Computed values

Cs2GeP2 in Ibam, (100) biaxial strain, ε_∥ = -3.6%, ε_⊥ = 0 by PBEsol+D3 -> strain-induced change in total energy 18.63 meV atom⁻¹, direction-averaged in-plane stress σ_ip (positive for tension) -2.811 GPa
AgMgCuSe2 in P2/c by MS-B86bl -> enthalpy of formation -0.43 eV per atom
Sr4CdCuP2As2 in Pm by MACE-MPA-0 (machine-learned potential) -> enthalpy of formation -0.82 eV per atom
Zr3AlC in Pm-3m by N12 -> bulk elastic modulus 148 GPa
KTlZn2F6 in Fm-3m by optB88-vdW -> volume 14.1 Å³/atom
ordered W0.5Mo0.5O3 in R3m, at p = 2 GPa by HSE06 -> volume 13.8 Å³/atom
Cd4O3S in I-42m, at 12 GPa by r2SCAN -> volumetric mass density 7.531 g/cm3, average nearest-neighbor distance 2.199 Å, mean distance between the cadmium site and the 3 closest atoms 2.164 Å
NiAuPb2 in P-3m1, (10-10) plane strained biaxially by -2.4% by r2SCAN -> DOS near E_F (about ±0.2 eV) 0.518 states/eV per atom, ⟨v_F⟩ 7.481 10⁵ m/s, direction-averaged in-plane stress σ_ip (positive for tension) -2.887 GPa